First-principles data

When an O atom (neighbours Zn at 1.89 Å (which has 3 O), Zn at 1.96 Å (4 O), Zn at 2.00 Å (4 O), Zn at 2.04 Å (4 O); 2.74 Å from the defect) at an O vacancy (charge +2; the missing O was bonded to 1 In and 3 Zn; nearest metals Zn at 2.0 Å, Zn at 2.5 Å, In at 2.5 Å, Zn at 2.9 Å and Zn at 3.2 Å) in amorphous InGaZnO4 of low density (4.75 g/cm³) is calculated with LAK ΔSCF on r²SCAN geometries (remark: not checked against measurements; a learned potential made the glass; without the cell's charged background, about 0.2 eV higher per unit of positive charge), the O 1s binding energy relative to the average for oxygen in the defect-free film is 0.09 eV.